Calculated properties

With LAK on r²SCAN geometries, we obtain for an O atom (bonded to 1 Ga and 2 Zn; 3.40 Å from the defect) at an O vacancy holding one H (charge -1; as H on metal; the missing O was bonded to 1 In and 2 Ga; nearest metals Ga at 1.6 Å, Ga at 1.8 Å, In at 2.3 Å, Zn at 3.2 Å and Zn at 3.2 Å) in InGaZnO4 (amorphous, low density, 4.75 g/cm³) (remark: such values missed their lab check; a learned potential made the glass; metals trap two of the electrons, and in HSE06 such forms are almost never as stable as charge +1) a C_Q (e²qQ/h) of ¹⁷O of 4.79 MHz.